DFT results

dimanganese boride (space group Fddd) (under biaxial strain of +3% in the (100) plane, other dimensions fixed) was studied in MACE-MPA-0 (machine-learned potential), where its energy difference ΔE with respect to the unstrained lattice equals 23.58 meV/atom and its average of the two in-plane principal stresses (tension taken as positive) equals 13.41 GPa.
hafnium dioxide (space group P4_2/nmc) (uniaxially strained by +1.6% along [110]) was studied in PET-OMat-S (machine-learned potential), where its energy difference ΔE with respect to the unstrained lattice equals 3.757 meV/atom and its applied uniaxial stress (σ > 0 for tension) equals 6.673 GPa.
zirconium oxide (space group Pca2_1) (+3% equibiaxial strain in (010)) was studied in GGA-PBEsol (remark: doubtful: two programs disagree under PBEsol), where its energy difference ΔE with respect to the unstrained lattice equals 21.18 meV/atom.
Within SevenNet-0+D3(BJ) (machine-learned potential), SO3 (space group P21/c) (+2% uniaxial strain along [001]) is found to have an energy difference ΔE with respect to the unstrained lattice of 0.337 meV/atom and an applied uniaxial stress (σ > 0 for tension) of 0.435 GPa.
minium (lead tetroxide) (under biaxial strain of +2% in the (100) plane, other dimensions fixed) was studied in SevenNet-0 (machine-learned potential), where its energy difference ΔE with respect to the unstrained lattice equals 3.897 meV/atom and its average of the two in-plane principal stresses (tension taken as positive) equals 1.533 GPa.
Within EAM (force field), TiCoPtAl (space group F-43m) (+2.4% uniaxial strain along [001], other dimensions held) is found to have an energy difference ΔE with respect to the unstrained lattice of 2.135 meV/atom and an applied uniaxial stress (σ > 0 for tension) of 1.937 GPa.
Lu2Br5 (space group P2_1/m) (+3% [010] uniaxial strain, lateral dimensions fixed) was studied in HSE06+D3(BJ), where its energy difference ΔE with respect to the unstrained lattice equals 5.565 meV/atom and its applied uniaxial stress (σ > 0 for tension) equals 2.114 GPa.
Within PET-OMat-S (machine-learned potential), Mo5Ge3 (space group I4/mcm) (+1.5% shear strain between [100] and [001]) is found to have an energy difference ΔE with respect to the unstrained lattice of 0.797 meV/atom and a tangential stress of 1.121 GPa.